First-principles data

We ran PBE+U on GaFeSrO₄ (#62) and found that its E_f is -2.31 eV atom⁻¹. We ran GGA-PBEsol on Ga₃Al₂N₃Bi₂ (#160) and found that its E_f is -0.21 eV atom⁻¹. We ran GGA-PBEsol on TiSnO₂Te (#25) (remark: doubtful: it includes the strain energy of another functional's geometry) and found that its E_f is -1.45 eV atom⁻¹. We ran TPSS on ZrTiSi2 (Pmn21) (remark: doubtful: it includes the strain energy of another functional's geometry) and found that its E_f is -0.90 eV atom⁻¹. When Ga₂BN₂Sb (#156) is calculated with DFT-LDA, the E_f is -0.19 eV atom⁻¹. We ran WC on Ti₃Se₂O₄ (#5) and found that its E_f is -2.29 eV atom⁻¹. We ran SevenNet-0 (machine-learned potential) on SnHfSi2O8 (C2) and found that its E_f is -2.60 eV atom⁻¹. When beta-bismuth orthoniobate is calculated with DFT-LDA (remark: doubtful: it includes the strain energy of another functional's geometry), the E_f is -2.40 eV atom⁻¹. When NbW₃Se₅Te₃ (#156) is calculated with DFT-LDA (remark: doubtful: it includes the strain energy of another functional's geometry), the E_f is -0.45 eV atom⁻¹. When TiAl₄C₄ (#164) is calculated with RPBE (remark: doubtful: it includes the strain energy of another functional's geometry), the E_f is -0.27 eV atom⁻¹. When Sn₃PbO₄ (#8) is calculated with DFT-LDA, the E_f is -1.40 eV atom⁻¹. When Al₆NiCo₂ (#164) is calculated with GGA-PBEsol, the E_f is -0.33 eV atom⁻¹. We ran MACE-MPA-0 (machine-learned potential) on RuRhCo2 (P2/m) and found that its E_f is 0.32 eV atom⁻¹. When W₂NbC₃ (#187) (P3m1 order with 33% unlike pairs) is calculated with PW91, the E_f is -0.13 eV atom⁻¹. When Bi₇Br₃ (#12) is calculated with PBE+D3(BJ), the E_f is -0.19 eV atom⁻¹. We ran GGA-PBEsol on CoRuB₂ (#119) and found that its E_f is -0.31 eV atom⁻¹. When MgCu2S2Se (P3m1) is calculated with GGA-PBE, the E_f is -0.45 eV atom⁻¹. We ran SevenNet-l3i5+D3(BJ) (machine-learned potential) on Ge5HfN8 (R-3m) and found that its E_f is -0.33 eV atom⁻¹. We ran r2SCAN meta-GGA on BiAlPb₂O₆ (#225) and found that its E_f is -1.60 eV atom⁻¹. When SnTaS₃Se (#156) is calculated with PBE+D3(BJ), the E_f is -0.59 eV atom⁻¹. When Cu₂BaO₂ (#141) is calculated with SevenNet-l3i5 (machine-learned potential), the E_f is -1.34 eV atom⁻¹. When Hg₄Fe₉Sm (#140) is calculated with GGA-PBE, the E_f is 0.23 eV atom⁻¹. We ran MACE-MPA-0 (machine-learned potential) on Ni₄PdPtCo₂ (#47) and found that its E_f is 0.00 eV atom⁻¹. When BiSbSe₂Cl₂ (#11) is calculated with MACE-MPA-0 (machine-learned potential) (remark: doubtful: it includes the strain energy of another functional's geometry), the E_f is -0.65 eV atom⁻¹. When MnCoKO₄ (#59) is calculated with PBE+U, the E_f is -1.79 eV atom⁻¹. When NiMn₂Fe (#123) is calculated with SevenNet-l3i5 (machine-learned potential) (remark: not the ground state; doubtful: it relaxed to a cell whose proportions differ from the given one's by over 8%), the E_f is 0.07 eV atom⁻¹. We ran SCAN on RbZn4As3 (P4/mmm) (remark: doubtful: it includes the strain energy of another functional's geometry) and found that its E_f is -0.33 eV atom⁻¹. We ran PBE+U on chromium(III) metaphosphate (#9) and found that its E_f is -2.60 eV atom⁻¹. We ran PET-MAD-S 1.6 (machine-learned potential) on CdPbGeS₄ (#82) and found that its E_f is -0.57 eV atom⁻¹. When Mg₃Ni₄Si₃ (#6) is calculated with DFT-LDA, the E_f is -0.35 eV atom⁻¹. When GePb3C6 (R3m) is calculated with GGA-PBE (remark: doubtful: it includes the strain energy of another functional's geometry), the E_f is 1.15 eV atom⁻¹. We ran GGA-PBE on CoRbPBr (#9) (remark: doubtful: it includes the strain energy of another functional's geometry) and found that its E_f is -0.52 eV atom⁻¹.